Calculated properties

free-standing 1H-WS2 monolayer with one top-face S monovacancy and a single He atom on the sheet, saddle-point configuration for penetration by r2SCAN+rVV10 => sheet deformation energy 1.21 eV, net spin moment 0.00 μB
Re adatom on free-standing graphene with a F-passivated six-atom pore (one ring missing), one F on each of the 6 rim atoms, at the highest point of the minimum-energy path through the sheet by r2SCAN+rVV10 => deformation energy of the sheet 2.46 eV